Siᵢ⁰ in CdSiN₂ [R3m] (supercell size: 28 atoms, reference: pure elements) was studied in MACE-MPA-0 (machine-learned potential), where its formation energy equals -1.04 eV.
Within PET-MAD-S 1.6 (machine-learned potential), a neutral Cd vacancy in PbCdSe2 [R-3m] (28-atom cell, from the pure elements) is found to have a formation energy of 1.98 eV.
Al_Ga⁰ (site 2 of 3) in gallium aluminum nitride (GaAlN₂) [P3m1] (supercell size: 48 atoms, reference: pure elements) was studied in DFT-PBE, where its formation energy equals -1.88 eV.
Be_Si⁰ in beryllium yttrium niobium silicide (Be₂YNbSi₂) [P3̄m1] (biaxially strained by +2% in the (0001) plane (ordered-cell indices), supercell of 24 atoms, chemical potentials of the pure elements) was studied in DFT-PBEsol, where its formation energy equals 1.30 eV.
V_S⁰ (next to 6 Cd) in lead cadmium sulfide (PbCd₄S₅) [C2/m] (supercell size: 30 atoms, reference: pure elements) was studied in PET-MAD-S 1.6 (machine-learned potential), where its formation energy equals 3.34 eV.
V_Se⁰ (site 4 of 4) in tungsten molybdenum selenide (W₃MoSe₈) [Pmm2] (supercell size: 24 atoms, reference: pure elements) was studied in PET-MAD-S 1.6 (machine-learned potential) (remark: doubtful: it includes the strain energy of another functional's geometry), where its formation energy equals 3.29 eV.
Hᵢ⁰ in hcp Os (supercell size: 36 atoms, reference: pure elements) was studied in DFT-r2SCAN, where its formation energy equals 0.90 eV.
V_Si⁰ in FeSiAs [F4̄3m] (supercell size: 24 atoms, reference: pure elements) was studied in AM05, where its formation energy equals 1.38 eV.
V_Ta⁰ in tantalum nitride (TaN) [P6₃/mmc] (36-atom host supercell, N-rich regime) was studied in DFT-r2SCAN, where its formation energy equals -1.08 eV.
Te_Se⁰ in Zn₃Cd₃TeS₂Se₃ [P31m] (supercell size: 36 atoms, reference: pure elements) was studied in vdW-DF-C09 (remark: doubtful: it includes the strain energy of another functional's geometry), where its formation energy equals 0.37 eV.
Within DFT (LDA), Oᵢ⁰ in lithium tantalum niobium oxide (Li₂TaNbO₆) [R3] (supercell size: 40 atoms, reference: pure elements) (remark: doubtful: it includes the strain energy of another functional's geometry) is found to have a formation energy of 1.05 eV.
Within DFT-PBEsol, V_Se⁰ in a sheet of Ge₂SSe (supercell size: 32 atoms, reference: pure elements) (remark: doubtful) is found to have a formation energy of 2.02 eV.
V_Mo⁰ in MoHfSe₃Te [P3m1] (supercell size: 24 atoms, reference: pure elements) was studied in rev-vdW-DF2, where its formation energy equals 4.76 eV.
V_S⁰ (site 2 of 4) in molybdenum tungsten sulfide (Mo₃WS₈) [Imm2] (supercell size: 24 atoms, reference: pure elements) was studied in rVV10, where its formation energy equals 3.09 eV.
Within DFT-PBE, V_Te⁰ (next to 2 In and 1 Sb) in a sheet of InSbTe₃ (supercell size: 20 atoms, reference: pure elements) (remark: doubtful: it includes the strain energy of another functional's geometry) is found to have a formation energy of 1.07 eV.
Si_C⁰ (next to 1 Hf and 3 Si) in HfSiC₂ [P6₃mc] (supercell size: 32 atoms, reference: pure elements) was studied in DFT-PBE (remark: doubtful: it includes the strain energy of another functional's geometry), where its formation energy equals 1.32 eV.